r2SCAN meta-GGA run on Sn3Zn3Sc2 (Pmmm) finished: n(Sn 5p) per atom summed over filled states = 3.2, occupied Sn 5p band centre relative to EF = -3.62 eV
r2SCAN meta-GGA run on YSc2AuO (P4/mmm) finished: ρλ along the worst axis = 19.9 ×10⁻¹⁶ Ω m²
r2SCAN+U shifted to the HSE06 gap run on CoRbO2 (I-42d) finished: RI at 589 nm (polarization ⊥ c) = 2.12, index of refraction for c-polarized light (589 nm) = 2.07
r2SCAN meta-GGA run on GaPd12La3 (P4/mmm) finished: Ga-site Vzz = -2.14 ×10²¹ V/m², asymmetry parameter of the electric field gradient at Ga = 0.00, Ga NQCC (absolute value) = 8.83 MHz, Ga NQR frequency ν_NQR (highest line) = 4.41 MHz
r2SCAN meta-GGA run on Y3Mg11 (Immm) finished: volume per atom = 25.4 Å3/atom
r2SCAN meta-GGA run on K3VMo3O13·2H2O (C2/m) finished: n(O 2p) per atom summed over filled states = 4.8, DOS-weighted average of E − E_VBM over occupied O 2p states = -2.14 eV, n(H 1s) per atom summed over filled states = 0.3, DOS-weighted average of E − E_VBM over occupied H 1s states = -6.28 eV
r2SCAN meta-GGA run on TmPt2B (P6222) finished: average interband contribution to Im(ε) in the 800–2500 nm range = 34
r2SCAN+U run on MoZnKF6 (Imma) finished: electron effective mass = 0.61 m_0
r2SCAN+U+rVV10 run on FeCdTl2Cl6 (P4mm) finished: absolute value of the spin moment μS at the Fe site (SOC included) = 3.58 μ_B
r2SCAN+rVV10 run on TlAlI4 (P21/c) finished: volume per atom = 41.3 Å3/atom
r2SCAN meta-GGA run on Al7Hf3 (C2/m) finished: interband part of Im ε(ω) at a photon energy of 0.5 eV = 50, interband part of Im ε(ω) at a photon energy of 0.75 eV = 41, interband part of Im ε(ω) at a photon energy of 1 eV = 38, interband part of Im ε(ω) at a photon energy of 1.25 eV = 32, interband part of Im ε(ω) at a photon energy of 1.5 eV = 27, interband part of Im ε(ω) at a photon energy of 2 eV = 25
r2SCAN+U run on Au2CuF12 (C2/c) finished: energy above the hull (EAH) = 0.0 meV per atom, ρ_calc = 5.89 g/cm³, formation energy with SOC = -1.236 eV/atom
r2SCAN meta-GGA run on NaKO (P4/nmm) finished: Na NQCC (absolute value) = 0.920 MHz, Na NQR frequency ν_NQR (highest line) = 0.460 MHz, O-site Vzz = -0.25 ×10²¹ V/m², asymmetry parameter of the electric field gradient at O = 0.00, O NQCC (absolute value) = 0.154 MHz, O NQR frequency ν_NQR (highest line) = 0.046 MHz
r2SCAN meta-GGA run on Be4B (P4/nmm) finished: real relative permittivity (n² − k²) at 633 nm = 0.29, imaginary dielectric function ε2(633 nm) = 7.6
r2SCAN+rVV10 run on C9H17NO3 (P21) finished: mean Bader basin volume V_Bader of C = 7.8 Å3, mean Bader basin volume V_Bader of H = 6.1 Å3, mean Bader basin volume V_Bader of O = 16.8 Å3, mean Bader basin volume V_Bader of N = 12.7 Å3
r2SCAN meta-GGA run on Zn5Cu5Sr2 (Pmmm) finished: volume per atom = 16.9 Å3/atom
r2SCAN meta-GGA run on SnPd4Sr2As3 (P-4m2) finished: formation energy from the elements = -0.80 eV/atom
r2SCAN meta-GGA run on UNa2Te2O10 (C2/m) finished: Pugh's ductility index (B/G) = 1.63, longitudinal wave velocity = 4.24 km s⁻¹, transverse wave speed cT = 2.46 km s⁻¹, average elastic wave velocity vm = 2.73 km s⁻¹, T_Debye = 338 K, κL,min = 0.88 W m-1 K-1
r2SCAN meta-GGA run on CsRbCdGe (Amm2) finished: n(Ge 4s) per atom summed over filled states = 1.8, DOS-weighted average of E − E_VBM over occupied Ge 4s states = -7.32 eV, n(Ge 4p) per atom summed over filled states = 4.0, DOS-weighted average of E − E_VBM over occupied Ge 4p states = -1.07 eV
r2SCAN+U+rVV10 shifted to the HSE06 gap run on Fe2ZnCl8 (C2/m) finished: long-wavelength index of refraction = 1.87, electronic contribution to the dielectric constant = 3.50, RI at 589 nm = 1.95, zero-frequency electronic birefringence Δn(0) = 0.140, refractive-index anisotropy at 589 nm = 0.181, Abbe number Vd = 14
r2SCAN meta-GGA run on NaLaNb4O12 (I4/mmm) finished: formation energy from the elements = -3.00 eV/atom
r2SCAN meta-GGA run on CaAu3Sn2 (C2/m) finished: n(Au 5d) per atom summed over filled states = 9.7, occupied Au 5d band centre relative to EF = -4.90 eV, n(Sn 5s) per atom summed over filled states = 1.6, occupied Sn 5s band centre relative to EF = -7.65 eV, n(Sn 5p) per atom summed over filled states = 3.1, occupied Sn 5p band centre relative to EF = -3.42 eV
r2SCAN meta-GGA run on Co4MnHf (F-43m) finished: unscreened plasma frequency = 4.01 eV, RMS Fermi velocity = 2.70 ×10⁵ m/s, λ × ρ0 = 10.2 ×10⁻¹⁶ Ω m², degree of transport spin polarisation = 31 %
r2SCAN + SOC run on K2TaVO6 (P4mm) finished: energy separation of the spin-split valence bands = 0.00 meV, conduction-electron spin splitting = 0.00 meV
r2SCAN meta-GGA run on RbNaB2F8 (R-3m) finished: mean net atomic charge of Rb from Bader analysis = 0.94 e, mean net atomic charge of Na from Bader analysis = 0.93 e, mean net atomic charge of B from Bader analysis = 2.52 e, mean net atomic charge of F from Bader analysis = -0.86 e
r2SCAN meta-GGA run on CuPd3S (P21) finished: bare conduction-electron plasma energy Ep = 2.94 eV, smallest principal Drude plasma energy ħω_p = 2.68 eV, −ε1/ε2 at 633 nm = 0.29, total solar absorptance of an opaque surface = 39 %, T_lum (film thickness 10 nm) = 25 %, bandwidth of hyperbolic dispersion = 0.00 eV
r2SCAN meta-GGA run on In5Mg12Ba2 (R-3m) finished: formation energy from the elements = -0.19 eV/atom
HSE06 hybrid DFT run on Li4RuO5 (C2/c) finished: theoretical VBM–CBM gap = 2.66 eV
r2SCAN meta-GGA run on YTl2CsF6 (R-3) finished: theoretical min. direct gap = 5.16 eV, theoretical band-gap energy (incl. SOC) = 4.72 eV
r2SCAN meta-GGA run on AgCa2TeO6 (P1) finished: K0 = 102 GPa
r2SCAN meta-GGA run on TaGe2 (P4/nmm) finished: D(EF) with spin-orbit interaction = 0.34 per eV per atom
HSE06 hybrid DFT run on CuPb3O4 (Cmcm) finished: magnitude of the largest Cu magnetic moment within atomic spheres = 0.68 μ_B